Simulation summary

compound & case & theory & remark & position of the 0/-1 charge transition level relative to the valence-band maximum of 4H-SiC [eV] & (0/-1) level below EC of 4H-SiC [eV] & Fermi level above the amorphous SiO₂ VBM at which charge states 0 and -1 have equal formation energy [eV] & trap level (0/-1) below EC of a-SiO₂ [eV] \\
\hline
carbon interstitial (C_i) in the vicinity of the SiO₂–4H-SiC(112̄0) interface & a-SiO₂, distance to interface 2 = 4.6 Å, q = +2: bonds to 1 O + 1 Si, q = -2: bonds to 1 O + 2 Si & HSE & one site in one model; includes a wider rearrangement of the stack; not converged with the cell's size; this method missed its lab check & 2.64 & 0.50 & 4.84 & 2.63 \\